First-principles data

r²SCAN+rVV10 predicts that a shorted FeCAP made of (001)-oriented Pca21 Hf0.5Zr0.5O2 and (111)-oriented, titanium-terminated TiN electrodes (8 cation planes thick, ordered alloy, rock-salt TiN strained to fit the film, abrupt single-domain model, polarization counted from cubic fluorite, with Y in place of all the outermost cations and 1/2 O removed for each outermost cation at its top interface) (remark: not checked against measurements; such voltages were far off in lab checks, mostly with the wrong sign) has a built-in voltage Vbi (top minus bottom electron barrier, D = 0) of 0.71 V.
PBEsol on r²SCAN+rVV10 geometries predicts that a shorted FeCAP made of (001)-oriented Pca21 Hf0.5Zr0.5O2 and (111)-oriented, tantalum-terminated TaN electrodes (8 cation planes thick, ordered alloy, rock-salt TaN strained to fit the film, abrupt single-domain model, polarization counted from cubic fluorite, with 1/2 O removed for each outermost cation at its top interface) (remark: not checked against measurements; an electrode reconstructed; such voltages were far off in lab checks, mostly with the wrong sign) has a built-in voltage Vbi (top minus bottom electron barrier, D = 0) of -0.41 V.
PBEsol on r²SCAN+rVV10 geometries predicts that a shorted capacitor of wurtzite Al0.67Sc0.33N (0001) on Mo(110) and under Ru(0001) (8 cation planes thick, ordered alloy with zigzag chains of the rarer cation, bcc Mo and hcp Ru strained to fit the film, abrupt single-domain model) (remark: not checked against measurements; such voltages were far off in lab checks, mostly with the wrong sign) has a built-in voltage Vbi (top minus bottom electron barrier, D = 0) of 0.33 V.
LDA on r²SCAN+rVV10 geometries predicts that a shorted capacitor of polar (Pca21) HfO2 (001) between W(110) electrodes (8 cation planes thick, bcc W strained to fit the film, abrupt single-domain model, polarization counted from cubic fluorite, with 1 O removed for each outermost cation at its top interface) (remark: not checked against measurements; such voltages were far off in lab checks, mostly with the wrong sign) has a built-in voltage Vbi (top minus bottom electron barrier, D = 0) of -0.71 V.
LDA on r²SCAN+rVV10 geometries gives a wurtzite Al0.67Sc0.33N(0001) film sandwiched between two Mo(110) electrodes under short-circuit boundary conditions (8 cation planes thick, ordered alloy with zigzag chains of the rarer cation, bcc Mo strained to fit the film, abrupt single-domain model, with 1/3 N removed and 1/3 O added for each outermost cation at its top interface) (remark: not checked against measurements; such voltages were far off in lab checks, mostly with the wrong sign) a built-in voltage Vbi (top minus bottom electron barrier, D = 0) of -0.24 V.
LDA on r²SCAN+rVV10 geometries gives an MFM capacitor at 0 V (ferroelectric: tetragonal P4mm PbTiO3 (001), both electrodes: Cr (001)) (16 cation planes thick, ending in TiO2 below and PbO above, bcc Cr strained to fit the film, abrupt single-domain model) (remark: not checked against measurements; carriers spilled into the film in r2SCAN+rVV10, so barriers and fields reflect a pinned band edge, not the interface; sensitive to the k-mesh; such voltages were far off in lab checks, mostly with the wrong sign) a built-in voltage Vbi (top minus bottom electron barrier, D = 0) of -0.13 V.
TASK on r²SCAN+rVV10 geometries gives a shorted capacitor of polar (Pca21) Hf0.5Zr0.5O2 (001) between Mo(110) electrodes (8 cation planes thick, ordered alloy, bcc Mo strained to fit the film, abrupt single-domain model, polarization counted from cubic fluorite, with 1/2 N added for each outermost cation at its top interface) (remark: not checked against measurements; such voltages were far off in lab checks, mostly with the wrong sign) a built-in voltage Vbi (top minus bottom electron barrier, D = 0) of 0.00 V.
LDA on r²SCAN+rVV10 geometries predicts that a shorted capacitor of polar (Pca21) Hf0.5Zr0.5O2 (111) between Pt(111) electrodes (6 cation planes thick, ordered alloy, fcc Pt strained to fit the film, abrupt single-domain model, polarization counted from cubic fluorite, with Ta in place of all the outermost cations and 1/2 O added for each outermost cation at its top interface) (remark: not checked against measurements; an electrode reconstructed; such voltages were far off in lab checks, mostly with the wrong sign) has a built-in voltage Vbi (top minus bottom electron barrier, D = 0) of -0.31 V.
RPBE on r²SCAN+rVV10 geometries gives a shorted capacitor of polar (Pca21) Hf0.5Zr0.5O2 (001) between O-ended RuO2(100) electrodes (8 cation planes thick, ordered alloy, rutile RuO2 strained to fit the film, abrupt single-domain model, polarization counted from cubic fluorite, with 1/2 O added and 1/2 H added for each outermost cation at its top interface) (remark: not checked against measurements; sensitive to spin; such voltages were far off in lab checks, mostly with the wrong sign) a built-in voltage Vbi (top minus bottom electron barrier, D = 0) of 1.06 V.